Q: What does DFT-PBE give for Hf1 O6 Si2 [C222] (-2.4% biaxial strain in the (100) plane) (remark: doubtful)?
A: The m_h* (harmonic average over directions) is 2.382 m0 and the total energy per atom referenced to zero strain is 9.117 meV per atom.